{"compound": "K2C4N4IBr", "space_group": "No. 12", "method": "PET-OMAD-S (machine-learned potential)", "remark": "doubtful: the cell and its end members may not have kept one structure", "energy relative to the composition-weighted average of KC2N2I and KC2N2Br in their C2/m forms [meV per atom]": 0.441}